We ran DFT (r2SCAN) on Co2Ir (Cm) and found that its shear elastic modulus is 121 GPa and its Young's modulus (Y) is 314 GPa.